At the PBEsol on HSE06 geometries level, a Ti–H defect pair (Ti_Hf–H_i) in HfO2 (space group Pca21, #29) (charge +2, spin 1/2, about C1 symmetry, nucleus: Hf with 7 O at 2.03 to 2.23 Å, 3.17 Å from the atom with the most spin) (remark: hardly checked against measurements for such a metal; the electron may be partly the host's own; the isotropic part lacks core polarization) shows an isotropic hyperfine coupling constant of ¹⁷⁷Hf of -5.58 MHz and a dipolar ¹⁷⁷Hf hyperfine coupling constant T (A∥ = a_iso + 2T) of -0.14 MHz.